First-principles data

ScPd₂Ga in No. 63 was studied in MACE-MPA-0 (machine-learned potential), where its lowest zone-center optical phonon frequency (negative if imaginary) equals 76.39 cm-1.
Within DFT-PBEsol, CsAgCdSe₂ in No. 119 is found to have a lowest zone-center optical phonon frequency (negative if imaginary) of 42.39 cm-1, a strong optical absorption onset E_onset at 10 μm⁻¹ of 2.124 eV, a reflectance at 589 nm of 26.12 %, an index of refraction at 589 nm of 3.016, an extinction coefficient κ (λ = 589 nm) of 0.448 and an index of refraction at 193 nm of 1.610.
Cd4SnSe5 in I-4 was studied in MACE-MPA-0 (machine-learned potential), where its lowest zone-center optical phonon frequency (negative if imaginary) equals 32.56 cm-1.
Within DFT-HSE06, Cu₆MgGe in No. 123 (remark: doubtful: it relaxed to a cell whose proportions differ from the given one's by over 8%) is found to have a lowest zone-center optical phonon frequency (negative if imaginary) of 95.93 cm-1.
SnGe₉Si₂ in No. 115 was studied in PET-OMAD-S (machine-learned potential), where its lowest zone-center optical phonon frequency (negative if imaginary) equals 43.68 cm-1.
Ti₃InO in No. 63 was studied in MACE-MPA-0 (machine-learned potential), where its lowest zone-center optical phonon frequency (negative if imaginary) equals 66.55 cm-1.
Ir₃Ni₃Cu in No. 8 was studied in SevenNet-l3i5 (machine-learned potential), where its lowest zone-center optical phonon frequency (negative if imaginary) equals 75.53 cm-1.
Within SevenNet-0+D3(BJ) (machine-learned potential), In6GaSb7 in R3 is found to have a lowest zone-center optical phonon frequency (negative if imaginary) of 41.58 cm-1.
Within MACE-MPA-0 (machine-learned potential), Ta₄RhSi in No. 97 is found to have a lowest zone-center optical phonon frequency (negative if imaginary) of 84.62 cm-1.
UCdO4 in Cmmm (+2.4% uniaxial strain along [001]) was studied in DFT-r2SCAN, where its lowest zone-center optical phonon frequency (negative if imaginary) equals 88.50 cm-1, its average high-frequency dielectric constant equals 4.921 and its direction-averaged n(0) equals 2.218.
Within PET-OMAD-S+D3(BJ) (machine-learned potential), C₁₇H₂₂B₁₀ in No. 2 (at a pressure of 1 GPa) is found to have a lowest zone-center optical phonon frequency (negative if imaginary) of 44.29 cm-1.
Pt₂Pd₂Ni₅ in No. 12 was studied in MACE-MPA-0 (machine-learned potential), where its lowest zone-center optical phonon frequency (negative if imaginary) equals 92.38 cm-1.